Calculated properties

Si dangling bond (backed by two Si and one O) with added O near the interface of HfO2/SiO2 on Si(001), 0.6 Å deep in Si, interface 1, top SiO2/Si(001) interface; r²SCAN (remark: one site in one model; shallow levels aren't counted; a lower structure may be missing; the passivant also bonds to other atoms; the defect moves or rebonds away from this site); charge state of lowest formation energy with E_F at the silicon valence band edge 1 e; stable defect charge at the n-type limit of the Si gap (E_F = E_CBM) -1 e
H_i close to the Si(001)–SiO2 boundary, within amorphous SiO2, 0.6 Å off interface 1, attached to 2 Si in charge state q = +1, to 1 Si in charge state q = -1; r²SCAN (remark: one site in one model; shallow levels aren't counted; its rebonding leaves an atom further out short of a bond; its depth differs with its charge); charge state of lowest formation energy with E_F at the silicon valence band edge 1 e; stable defect charge at the n-type limit of the Si gap (E_F = E_CBM) -1 e
interstitial H near the interface of ZrO2/SiO2 on Si(001), 0.7 Å into the amorphous SiO2 from interface 2, the first interface of SiO2 with ZrO2, bonded to 1 O at charge +1, bonded to 1 Si at charge -1; HISS (remark: one site in one model; shallow levels aren't counted; includes a wider rearrangement of the stack; its depth differs with its charge); charge state of lowest formation energy with E_F at the silicon valence band edge 1 e; stable defect charge at the n-type limit of the Si gap (E_F = E_CBM) -1 e